We ran PBEsol on monoclinic Sr2IrPtGa4 [#6] and found that its density of states within about 0.4 eV of the Fermi level is 0.466 states/eV per atom.
We ran HISS on substitutional iridium on the niobium site (6-fold site) in tetragonal Nb3Si2 [#127] (1 of 18 replaced) and found that its density of states within about 0.4 eV of the Fermi level is 0.359 states/eV per atom.
When triclinic Sc3Hf9Al22Ga2 [#1] (pair in the middle configuration) is calculated with r2SCAN, the density of states within about 0.4 eV of the Fermi level is 0.329 states/eV per atom.
We ran PBEsol on substitutional palladium on the copper site in L12 Au3Cu (6.25% Pd substitution) and found that its density of states within about 0.4 eV of the Fermi level is 0.264 states/eV per atom.
We ran TM on rhombohedral Hf2GaC [#166] and found that its density of states within about 0.4 eV of the Fermi level is 0.306 states/eV per atom.
When a neutral selenium vacancy defect (next to 2 Mo and 1 V) in a sheet of PtVMoSe6 (27-atom supercell) is calculated with HSE06, the density of states within about 0.4 eV of the Fermi level is 0.216 states/eV per atom.
We ran EV93 on orthorhombic SrAgIn2 [#63] and found that its density of states within about 0.4 eV of the Fermi level is 0.390 states/eV per atom.
We ran PBEsol on cubic Mn2FeGa [#225] and found that its density of states within about 0.4 eV of the Fermi level is 1.028 states/eV per atom, its spin polarisation near the Fermi level is 30.07 % and its largest spin moment on one atom is 2.585 μB.
When a neutral germanium vacancy defect in rhombohedral Ge3Si [#148] (64-atom supercell) is calculated with r2SCAN, the density of states within about 0.4 eV of the Fermi level is 0.145 states/eV per atom.
When a neutral yttrium vacancy defect in tetragonal Mg2YSnN [#123] (30-atom supercell) is calculated with PBEsol, the density of states within about 0.4 eV of the Fermi level is 0.301 states/eV per atom.
When substitutional mercury on the indium site (6-fold site) in rhombohedral MgSnIn4S8 [#160] (1 of 8 replaced) is calculated with r2SCAN, the density of states within about 0.4 eV of the Fermi level is 0.142 states/eV per atom.
We ran MS1 on substitutional sulfur on the phosphorus site (site 1 of 2) in hexagonal Sc4P3Te [#194] (1 of 18 replaced) and found that its density of states within about 0.4 eV of the Fermi level is 0.290 states/eV per atom.
We ran TM on HfMoSi [Pnma] and found that its density of states within about 0.4 eV of the Fermi level is 0.446 states/eV per atom.
We ran r2SCAN on Si substituting for C in hexagonal WC [P-6m2] (5.56% Si) and found that its density of states within about 0.4 eV of the Fermi level is 0.168 states/eV per atom.
We ran r2SCAN on substitutional zinc on the silver site in tetragonal SrAgAl6 [#123] (1 of 4 replaced) and found that its density of states within about 0.4 eV of the Fermi level is 0.250 states/eV per atom.
When CoAl6Ge2 [P31m] is calculated with vdW-DF2, the density of states within about 0.4 eV of the Fermi level is 0.288 states/eV per atom.